formula & symmetry & system & method & remark & highest-frequency Γ mode without LO–TO splitting [cm^-1] \\
\hline
Sn$_{3}$Si$_{2}$Ge & Imm2, #44 & ε$_{biax}$ = -1.5% in the (001) plane & PBE0-1/3 & without LO-TO splitting & 411 \\